r2SCAN on HSE06 geometries run on 4H-CSi (P6₃mc), magnesium-vacancy pair (Mg_Si–Vac_C), 4H polytype, charge -1, spin 1/2, on the hexagonal site of C and the quasi-cubic site of Si, about Cs symmetry, nucleus: C with 4 Si at 1.88 to 1.91 Å, 1.88 Å from the atom with the most spin (remark: in a test radical the isotropic part was over 25% off the all-electron value) finished: A_iso(¹³C) = 24.0 MHz, ¹³C anisotropic hyperfine parameter b (A∥ = a + 2b) = 4.93 MHz
HSE run on C (Fd-3m), vacancy of C next to a vacancy of C, charge +1, spin 1/2, about Cs symmetry, nucleus: C with 3 C at 1.49 to 1.50 Å, 3.07 Å from the atom with the most spin, mean of 2 alike (remark: may be spin-contaminated) finished: A_iso(¹³C) = 98.4 MHz, ¹³C anisotropic hyperfine parameter b (A∥ = a + 2b) = 28.2 MHz, integrated spin magnetization in the atom's Voronoi volume = 0.275 electrons, N_s↑ − N_s↓ in the atom's PAW sphere = 0.019 electrons, p-orbital spin population in the atom's PAW sphere = 0.156 electrons